Simulation summary

| formula | symmetry | system | functional | remark | result |
|---|---|---|---|---|---|
| baddeleyite-type HfO2 | - | substitutional tantalum on the hafnium site complexed with substitutional carbon on the oxygen site, charge -2, spin 1/2, on the O site with 4 Hf at a mean 2.20 Å, about C1 symmetry, nucleus: Hf with 6 O at 2.08 to 2.30 Å and 1 C at 2.15 Å, 3.9 Å from the atom with the most spin | PBEsol on HSE06 geometries | hardly checked against measurements for such a metal; the isotropic part lacks core polarization | Hf-177 isotropic HFCC 12.3 MHz; dipolar ¹⁷⁷Hf hyperfine coupling constant T (A∥ = a_iso + 2T) 0.95 MHz |
| Si2CN4 | Aea2 | substitutional yttrium on the carbon site | HSE06 | not checked against measurements | no-phonon line energy for electron trapping by the defect in charge state 0 3.25 eV; E_rel (e⁻ capture at q = 0) 1.50 eV; vertical emission energy for radiative electron capture by the 0 state 1.75 eV; emission linewidth at 300 K for electron capture by the 0 charge state 0.78 eV |
| clean rutile SnO2 (110) surface | - | ordered monolayer of the carboxylic acid C13H26O2 (R-COOH → RCOO* + H*, R = dodecyl, H* on a surface anion), 2.33 molecules per nm², 1 per cell | optB88-vdW on rev-vdW-DF2 geometries | this kind of calculation missed its lab check; sensitive to the slab's thickness; such changes were mostly too negative | work function change upon coating (vacuum level shift, no band bending) -1.95 eV |
| In-Ga-Zn oxide (amorphous, 2:3:1 metal atomic ratio) | - | O atom (neighbours Ga at 1.86 Å (which has 4 O), Ga at 2.09 Å (6 O), In at 2.22 Å (5 O), In at 2.33 Å (5 O); 3.44 Å from the defect) at an O vacancy holding one H (charge -1; as H on metal; the missing O was bonded to 2 In and 2 Ga; nearest metals Ga at 1.8 Å, In at 2.4 Å, Ga at 2.5 Å, In at 3.1 Å and In at 3.3 Å) | r2SCAN | such values missed their lab check; a learned potential made the glass; it may ionize in a larger cell; metals trap two of the electrons, and in HSE06 such forms are almost never as stable as charge +1 | C_Q(¹⁷O) -2.96 MHz; quadrupole asymmetry parameter η 0.77 |
| (110) face of bare copper | - | ordered monolayer of the phosphonic acid C12H27O3P (R-PO(OH)2 → RPO3H* + ½ H2, R = dodecyl), 3.19 molecules per nm², 2 per cell | BEEF-vdW on rev-vdW-DF2 geometries | not checked against measurements; a thicker slab binds a little more weakly | per-molecule reaction energy ΔE_r (from the uncoated surface and gaseous reactant, ΔE_r < 0 favorable) -2.18 eV |
| (111) face of bare iridium | - | ordered monolayer of the phosphonic acid C7H9O3P (R-PO(OH)2 → RPO3H* + ½ H2, R = benzyl), 4.49 molecules per nm², 2 per cell | optB88-vdW on rev-vdW-DF2 geometries | not checked against measurements; a thicker slab probably binds a little more strongly | per-molecule reaction energy ΔE_r (from the uncoated surface and gaseous reactant, ΔE_r < 0 favorable) -1.74 eV |
| first transition state in aqueous cleavage of the Ge-Si bond of GeH(SiH3)(OH)-SiH3 (cluster model of SiGe) by OH⁻ with N(CH3)4⁺ | - | 3 further explicit waters, etchant at 1 mol/L, its parts already together, direct path with no adduct; at this point: Ge-O forms and Ge-Si breaks | B3LYP-D4/C-PCM | - | r(Ge–Si_leaving) 3.615 angstrom; magnitude of the imaginary frequency ν‡ 44 cm-1; forming Ge–O bond distance 1.847 angstrom; attack angle relative to the bond to the leaving group 163 deg |
| near-interface Si dangling bond backed by three O, SiO2 on Si0.5Ge0.5(001) strained to Si | - | 3.6 Å into the amorphous SiO2 from interface 2, total charge 0, reaction: Si-H + H′2 → Si-H′ + HH′ | r2SCAN+rVV10 | one path at one site in one model; an end point may not be fully relaxed; the same calculation in HSE06 missed its lab check | E(initial) w.r.t. isolated passivated site (q = 0) + gas-phase H2 0.18 eV; energy of the transition state with respect to a lone neutral passivated site and a free H2 molecule 2.53 eV |
| α-AlF3 | R-3c | S on F's site | r2SCAN with HSE06 band edges | the carriers may be the host's own; a charge may not be stable; this method missed its lab check | most positive stable charge 5 e |
| H2O/Ru(10-15) precovered with dmpd at a density of 1.2 nm⁻² | - | 1.69 nm² cell, dmpd: 2,4-dimethylpentadienyl | r2SCAN+rVV10//rev-vdW-DF2 | the same calculation in rev-vdW-DF2 missed its lab check on clean surfaces | chemisorption or physisorption energy (negative if bound) -0.97 eV |
| initially clean β-Si3N4(10-10) surface after adsorption of 1.5 HBr molecules per nm² | - | 1.32 nm² cell | RPBE//r2SCAN+rVV10 | a rebuilt layer, which a real surface needn't reach | vacuum level shift relative to the unmodified surface, referenced to the electrostatic potential deep in the slab -0.41 eV |
| a-Ru36W24N40 | - | melt-quenched, atoms at rest | r2SCAN + Kubo-Greenwood on PBEsol geometries | this method missed its lab check on glasses; a learned potential made the glass | ρ_0 232 micro-ohm cm |